Computed values

crystal & symmetry & case & experimental value & method & result \\
\hline
triclinic SiI$_2$ & P$\bar{1}$ & - & - & r2SCAN+rVV10 & calculated density 4.08 g cm⁻³; energy above the convex hull of competing phases 269 meV per atom; cohesive energy per atom 2.64 eV/atom \\
cubic Ba$_2$ScReO$_6$ & Fm$\bar{3}$m & - & - & r2SCAN & calculated density 7.35 g cm⁻³; cohesive energy per atom 6.22 eV/atom; electronic DOS g(E$_F$) 0.38 per eV per atom \\
rhombohedral Pb$_3$Nb$_4$O$_{13}$ & R3m & - & - & r2SCAN+rVV10 & calculated density 6.75 g cm⁻³; energy above the convex hull of competing phases 17 meV per atom; cohesive energy per atom 6.18 eV/atom \\
CdMoO3(SO4) & P2_1, monoclinic & - & - & r2SCAN & calculated density 3.37 g cm⁻³; energy above the convex hull of competing phases 72 meV per atom; cohesive energy per atom 4.63 eV/atom \\
trigonal ZrTeSe & P3m1 & - & - & r2SCAN+D4 & calculated density 5.70 g cm⁻³; energy above the convex hull of competing phases 2 meV per atom \\
cubic TlF$_3$ & Im$\bar{3}$ & without spin polarization & TlF3 (orthorhombic, Pnma): density = 8.65 g/cm³ & PBE & calculated density 5.86 g cm⁻³; cohesive energy per atom 3.13 eV/atom \\
tetragonal USi$_2$ & - & - & density = 8.98 g/cm³ (α (θ), tetragonal) & r2SCAN & calculated density 8.71 g cm⁻³; cohesive energy per atom 5.35 eV/atom; electronic DOS g(E$_F$) 0.68 per eV per atom \\
K2NiF4-type K$_2$CoF$_4$ & I4/mmm & - & density = 3.22 g/cm³ & r2SCAN & calculated density 3.30 g cm⁻³; energy above the convex hull of competing phases -11 meV per atom; cohesive energy per atom 4.14 eV/atom \\